Simulation summary

formula	symmetry	case	functional	remark	result
LaCu2Ga	Pmma	NM calculation	r2SCAN+rVV10	-	atomic volume 18.6 Å³/atom
TiFe2Zn	Fm-3m	-	DFT (r2SCAN)	-	calculated energy band gap 0.00 eV
MnPt2N	I4/mmm	-	DFT-PBE	-	crystal density 15.08 g/cc; decomposition energy (negative if stable) 298 meV/atom; cohesive energy E_c 5.06 eV per atom; density of states at the Fermi energy 0.48 per eV per atom
NaPtTaTe3	P2_1/m	-	DFT (r2SCAN)	-	atomic volume 26.1 Å³/atom
Ba4Fe4O11	Cmmm	-	DFT (r2SCAN)	-	calculated minimum direct band gap 1.33 eV
LaBi2O4I	P4/mmm	-	r2SCAN+rVV10	-	crystal density 8.05 g/cc; decomposition energy (negative if stable) -74 meV/atom; cohesive energy E_c 4.88 eV per atom
Na2Mn3Cl8	R-3m	compare: mixture	LDA against the same mixture	-	LDA energy relative to the mixture of competing phases 7 meV/atom
Cs2TeO4	P-3m1	-	DFT-PBE	-	calculated energy band gap 2.97 eV
Al2VO4	Imma	-	DFT (r2SCAN)	-	atomic volume 9.6 Å³/atom
Sc3ReC4	Immm	-	DFT-PBE	-	crystal density 6.55 g/cc; cohesive energy E_c 6.88 eV per atom; density of states at the Fermi energy 0.18 per eV per atom
GdBe4B	P6/mmm	-	DFT (r2SCAN)	-	K_0 110 GPa
RbSmS2	R-3m	-	r2SCAN+rVV10	4f moments left out	net magnetization 0.00 μB/atom
ordered PtCd0.5Zn0.5	P4/mmm	-	DFT (r2SCAN)	-	E_f -0.46 eV per atom
ThNi8Si5	I4/mcm	-	DFT (r2SCAN)	-	crystal density 8.10 g/cc; cohesive energy E_c 5.39 eV per atom; density of states at the Fermi energy 0.572 per eV per atom
LuAlSe3	Pnma	gap: HSE06, wavelength: 589, thickness: 500	r2SCAN+rVV10 with independent particles and HSE06's gap, at 589 nm	-	real part of the refractive index at 589 nm (provided the direct gap exceeds the photon energy) 2.53; birefringence Δn at 589 nm for a photon energy below the direct gap 0.118
Rh6Cd2B	Fm-3m	-	DFT (r2SCAN)	-	atomic volume 14.2 Å³/atom